First-principles data

1. WGe [P2$_1$3, No. 198]: r2SCAN meta-GGA density of states within about 0.2 eV of the Fermi level 0.579 states/eV per atom
2. In2Ga2N3As [Pmm2], +1.2% biaxial strain in the (010) plane: MS2 density of states within about 0.2 eV of the Fermi level 0.104 states/eV per atom
3. Pt3Ag2Cu [P-3m1]: DFT (PBEsol) density of states within about 0.2 eV of the Fermi level 0.411 states/eV per atom, shear modulus (Hill average) 72.17 GPa, Young's modulus (Hill average) 194.0 GPa, elastic constant C11 360.9 GPa, elastic constant C12 150.3 GPa, elastic constant C13 132.0 GPa
4. AgTi$_2$H$_2$ [I4/mmm, No. 139], constrained to the Ti$_2$FeH$_2$ lattice: OFR2 density of states within about 0.2 eV of the Fermi level 0.955 states/eV per atom
5. CSi$_2$ [C2/m, No. 12]: DFT-LDA density of states within about 0.2 eV of the Fermi level 0.174 states/eV per atom
6. V3Au2 [I4/mmm], on the lattice of Ta3Au2: r2SCAN meta-GGA (remark: doubtful) density of states within about 0.2 eV of the Fermi level 0.740 states/eV per atom, spin polarisation near the Fermi level 31.92 %, largest spin moment on one atom 1.989 μB
7. Al$_2$Ag$_2$Mg [C2/m, No. 12]: r²SCAN+SOC density of states within about 0.2 eV of the Fermi level 0.249 states/eV per atom
8. AgCd$_2$BaSi [I4mm, No. 107]: LDA (VWN) density of states within about 0.2 eV of the Fermi level 0.377 states/eV per atom